Simulation summary

| crystal | case | functional | remark | Gibbs free energy change on adsorption (harmonic) at 200 °C and 10 Pa [eV] | Gibbs free energy change on adsorption (harmonic) at 300 °C and 10 Pa [eV] | Gibbs free energy change on adsorption (harmonic) at 400 °C and 10 Pa [eV] |
|---|---|---|---|---|---|---|
| CH3NCH2* on the Si-terminated RhSi(011) surface (MnP structure type, axes b < a < c) | - | optB88-vdW//rev-vdW-DF2 | the same calculation in rev-vdW-DF2 missed its lab check on binding energies | -0.22 | 0.02 | 0.27 |
| C2H6 adsorbate on an ε-TaN(10-11) slab with N termination | - | rev-vdW-DF2 | this method missed its lab check on binding energies | 0.51 | 0.73 | 0.94 |
| CH3Br adsorbed on the Mo/N-terminated (001) surface of β-Mo2N | - | RPBE//rev-vdW-DF2 | the same calculation in rev-vdW-DF2 missed its lab check on binding energies | 0.88 | 1.10 | 1.31 |
| Hacac adsorbed on Al/Co-terminated CoAl(110) | Hacac: acetylacetone (enol) | optB88-vdW//rev-vdW-DF2 | the same calculation in rev-vdW-DF2 missed its lab check on binding energies | 0.03 | 0.35 | 0.67 |
| HMe-amd adsorbed on Ru/Si-terminated CsCl-type RuSi(110) | HMe-amd: N,N'-dimethylacetamidine | optB88-vdW//rev-vdW-DF2 | the same calculation in rev-vdW-DF2 missed its lab check on binding energies | 0.04 | 0.32 | 0.60 |
| cod adsorbed on Ir(111) | cod: 1,5-cyclooctadiene | optB88-vdW//rev-vdW-DF2 | the same calculation in rev-vdW-DF2 missed its lab check on binding energies | -0.52 | -0.21 | 0.09 |
| Al(CH3CH(CH3)O)Cl2 on the Al-terminated γ-TiAl(110) surface | - | rev-vdW-DF2 | this method missed its lab check on binding energies | -1.17 | -0.88 | -0.60 |
| RuOF adsorbed on the Ru(0001) surface | - | RPBE//rev-vdW-DF2 | the same calculation in rev-vdW-DF2 missed its lab check on binding energies | -2.57 | -2.29 | -2.03 |
| atomic Br adsorbed on Mo/Si-terminated tetragonal MoSi2(110) | - | optB88-vdW//rev-vdW-DF2 | the same calculation in rev-vdW-DF2 missed its lab check on binding energies | -2.34 | -2.14 | -1.94 |
| SiH3CH3/CoSi2(111) (Si-terminated) | - | optB88-vdW//rev-vdW-DF2 | the same calculation in rev-vdW-DF2 missed its lab check on binding energies | 0.70 | 0.90 | 1.10 |
| Si2H6 adsorbed on Ni-terminated δ-Ni2Si(100) (axes b < a < c) | - | rev-vdW-DF2 | this method missed its lab check on binding energies | -1.71 | -1.43 | -1.15 |
| atomic Cl adsorbed on Si-terminated C54-TiSi2(111) | - | r2SCAN+rVV10//rev-vdW-DF2 | the same calculation in rev-vdW-DF2 missed its lab check on binding energies | -2.34 | -2.14 | -1.93 |
| CH3C(CH3)O adsorbed on the Ni(111) surface | - | rev-vdW-DF2 | this method missed its lab check on binding energies | 0.59 | 0.87 | 1.15 |
| dmbd adsorbed on Al-terminated RuAl(100) | dmbd: 2,3-dimethylbutadiene | rev-vdW-DF2 | this method missed its lab check on binding energies | -0.65 | -0.37 | -0.09 |
| Al(CH3CH(CH2)CH3)2Cl on Al/Ir-terminated IrAl(110) | - | optB88-vdW//rev-vdW-DF2 | the same calculation in rev-vdW-DF2 missed its lab check on binding energies; an adsorbate has partly split | -0.86 | -0.55 | -0.25 |
| BH2F adsorbed on the Mo(321) surface | - | rev-vdW-DF2 | this method missed its lab check on binding energies | -0.80 | -0.55 | -0.30 |